First-principles data

| compound | space group | functional | hole eff. mass (directional harmonic avg.) [m₀] |
|---|---|---|---|
| GeSi7C8 | Pm | TPSS | 0.667 |